TaAg2 [#191], (10-10) face | r2SCAN | E_vac − EF: 4.93 eV
L12 FeNi3 [Pm-3m], (221) surface | r2SCAN | E_vac − EF: 4.55 eV
MgPdTe [F-43m], (100) surface | r2SCAN | E_vac − EF: 4.10 eV
Ti4NbN4 [#87], (001) face | r2SCAN | E_vac − EF: 2.91 eV
Eu2ZnGe3 [#194], (11-28) face | r2SCAN | E_vac − EF: 3.52 eV
Y3ZnIn2 [#123], (111) face | PBEsol | E_vac − EF: 3.47 eV
KCu4S3 [#123], (102) face | r2SCAN | E_vac − EF: 4.65 eV
Au2ZrAl [#59], (210) face | r2SCAN | E_vac − EF: 4.47 eV